Calculated properties

- an extra Ta atom in organosilicate glass (SiCOH) with two methyl groups to three Si, charge +2, mean over cells' lowest sites: r²SCAN (remark: this method missed its lab check; the glass is a bond-switching model) distance from Ta to its nearest neighbor 1.72 angstrom